Simulation summary

underdense amorphous InGaZnO₄ of density 4.75 g/cm³, O atom (bonded to 1 In and 2 Ga; 2.65 Å from the defect) at an O vacancy holding one H (charge +1; as H on metal; the missing O was bonded to 2 Ga and 1 Zn; nearest metals Ga at 1.7 Å, Ga at 1.9 Å, Zn at 2.3 Å, Ga at 3.6 Å and In at 3.8 Å) | r²SCAN (remark: not checked against measurements; a learned potential made the glass; without the cell's charged background, about 0.2 eV higher per unit of positive charge; with the core hole its sign may differ) | O 1s binding energy shift in the initial-state approximation, relative to the O mean in the pristine film: -0.22 eV | initial-state O 1s core-level binding energy shift relative to the same atom in the defect-free structure: 0.31 eV